DFT results

* Hf5Si2N3 [R-3m]: r2SCAN meta-GGA density 11.68 g/cm^3, ⟨dNN⟩ 2.353 Å, a-axis length 3.183 Å, lattice parameter c 48.14 Å, mean bond length between the Si site and its 12 nearest neighbours 2.968 Å
* Cs2TaBr6 [Fm-3m]: DFT (PBEsol) (remark: without LO-TO splitting) highest-frequency Γ mode without LO–TO splitting 206 cm^-1
* intermetallic Ti4CoCu8Al3 [P4/mmm], +1.6% biaxial strain in the (001) plane: r2SCAN meta-GGA theoretical band-gap energy 0.00 eV
* Mn2CrSiS6 [R3], on the lattice of Mn2CrGeS6: PBEsol+DMFT largest long-lived d-shell local moment in the paramagnetic state 4.186 μB, maximum short-time (τ = 0) d-shell moment 4.274 μB